First-principles data

AuAg8In3 (space group P3m1, no. 156), Cd substitutional on Ag (Cd_Ag) (site 7 of 8), 1 out of 32 / r²SCAN (remark: doubtful) / D(E) averaged from about 0.4 eV below to about 0.4 eV above E_F: 0.230 states/eV per atom
matlockite-type BaFI (space group P4/nmm) / r²SCAN (remark: doubtful: it includes the strain energy of another functional's geometry) / formation energy per atom: -3.29 eV/atom
WTi8CrC10 (space group C2/m, no. 12), neutral W antisite on the Ti site (W_Ti) (site 2 of 4), 40-atom supercell / r²SCAN / mean outward relaxation of the nearest neighbours around the defect: -0.011 angstrom / largest displacement magnitude among host-lattice atoms: 0.018 angstrom
Ba6Mg6As5PH6 (space group P31m) / r²SCAN / hole effective mass m_h* harmonically averaged over directions: 0.610 m₀ / energy relative to the composition-weighted average of BaMgAsH and BaMgPH in their P3m1 forms: 0.321 meV atom⁻¹